Computed values

We ran DFT-PBEsol on BaCdTiSe4 (P4/nbm) (on the lattice of BaZnTiSe4) (remark: without LO-TO splitting) and found that its maximum zone-center phonon frequency (no LO-TO splitting) is 347 1/cm.
When GaGe2Bi (I-42d, #122) is calculated with HSE12, the computed VBM–CBM gap is 0.00 eV.